Computed values

compound; system; method; remark; result
reaction HF + Ti(OH)3(NH2) → NH3 + TiF(OH)3 in aqueous solution; undissociated species, c = 1 mol/L, pure H2O as implicit solvent only; ωB97M-V/C-PCM//B3LYP-D4; checked against only a few measurements; Δ_rG(25 °C) -71.4 kJ mol⁻¹
non-crystalline HfO2 layer over a non-crystalline Al2O3 underlayer; "Hf atom (bonded to 5 O at 1.99 to 2.12 Å; 2.4 Å from the defect's centre; 0.4 Å into the amorphous HfO2 from the interface) at an O vacancy (charge 0; 1.9 Å into the amorphous Al2O3 from the interface) in a stack"; HSE06 ΔSCF; "atoms' shifts narrowly missed their lab check; one small model of the interface; the frozen core made Hf's shifts 21% too large in test molecules"; Hf 4f BE shift vs. the same atom without the defect -0.40 eV
the gas-phase dissociative ionization e⁻ + Al(OAc) → Al + OAc⁺ (rearranged) + 2 e⁻; -; B2GP-PLYP-D3(BJ)//ωB97X-D3(BJ); not checked against measurements; E_th (thermochemical, 0 K) 12.93 eV
gas-phase reaction W(NEtMe)5 → WH(NEtMe)4 + MeN=CHMe; -; r2SCAN-D4//PBE0-D3(BJ); "not checked against measurements; the saddle lies below the separated products"; enthalpy of activation, ΔH‡, at T = 298 K for one step 103.1 kJ mol⁻¹
gaseous (tert-butylimido)tris(diethylamido)niobium (Nb(NtBu)(NEt2)3); Nb atom (bonded to 4 N), free gas-phase molecule; r2SCAN+rVV10; -; "min. Nb-N bond distance 1.77 Å; max. Nb-N bond distance 2.02 Å"
a single Ru adatom on Si(111), with one CH3 on each top Si atom; unreacted with the surface; r2SCAN+rVV10; "this method missed its lab check; may include a change of the surface itself; an atom lies within the surface"; adsorption energy relative to the isolated gas-phase atom (positive = exothermic) 4.85 eV
H_i in an a-Ta2O5 stack between TiN(001) electrodes with 5.2 O/nm² in excess; 2.4 Å from the outermost electrode layer at interface 1, areal density 8.6×10¹³ cm⁻²; r2SCAN meta-GGA; "one site in one model; only its sign was checked against measurements"; change in n-type Schottky barrier height, ΔSBH_n (positive with rising EWF) -0.11 eV
amorphous SiO2 with 4.1 OH/nm²; "reaction [C2H3O2]* + Hf(NO3)4 → NO3* + [C2H3O2]Hf(NO3)3 at a full inhibitor layer of acetic acid (bound by AcOH + OH* → C2H3O2* + H2O; 3.4 per nm²), less one molecule per cell,, at a gas pressure of 10 Pa, in a 1.45 nm² simulation cell"; transition-state theory on rev-vdW-DF2//r2SCAN+rVV10; "not checked against measurements; one patch of a glass that a learned potential made; the slab has a lower form; with estimated vibrations"; log10 of the surface reaction rate constant relative to the adsorbed state, k in s⁻¹, T = 250 °C -7.3